DFT results

Formula & Space group & System & Theory & ΔE for site exchange of a nearby atom pair [eV] \\
\hline
Ca$_{4}$PtO$_{6}$ & R$\bar{3}$c & Ca_Pt + Pt_Ca antisite pair, charge: 0 & r2SCAN & 3.63 \\